Simulation summary

formula & symmetry & system & theory & remark & activation energy of diffusion at a fixed vacancy concentration [eV] \\
\hline
tantalum nitride TaN & P-6m2 & vacancy-mediated migration of Zn, substituting for N, as a complex with a vacant N site & r²SCAN & this method missed its lab check; may not be converged with the cell's size & 2.81 \\
MoC & P-6m2 & La migration by the vacancy mechanism, on Mo's site, paired with a vacancy of Mo & RPBE on r2SCAN geometries & the same calculation in r2SCAN missed its lab check & 1.51 \\
tungsten carbide WC & P-6m2 & vacancy-mediated migration of Cr, substituting for W, as a complex with a vacant W site & RPBE on r2SCAN geometries & the same calculation in r2SCAN missed its lab check & 3.61 \\
Ni2Al3 & P-3m1 & Pt migration by the vacancy mechanism, on Ni's site, paired with a vacancy of Ni & PBEsol on r2SCAN geometries & the same calculation in r2SCAN missed its lab check & 2.55 \\
molybdenum carbide Mo2C & Pbcn & vacancy-mediated migration of Sb, Mo-site substitution plus Mo vacancy, a < c < b cell convention & r²SCAN & this method missed its lab check & 2.01 \\
HfN & Fm-3m & Sb migration by the vacancy mechanism, on N's site, paired with a vacancy of N & r²SCAN & this method missed its lab check & 2.81 \\
OsAl & Pm-3m & Ag migration by the vacancy mechanism, on Os's site, paired with a vacancy of Os & r²SCAN & this method missed its lab check; an upper bound & 2.81 \\
niobium nitride Nb2N & P-31m & vacancy-mediated migration of Bi, substituting for Nb, as a complex with a vacant Nb site & PBEsol on r2SCAN geometries & the same calculation in r2SCAN missed its lab check & 2.64 \\